| formula | space group | method | bulk elastic modulus [GPa] |
|---|---|---|---|
| ScZr2C2O2 | R-3m | DFT (r2SCAN) | 201 |
| ThNiGe | P4/nmm | DFT (r2SCAN) | 100 |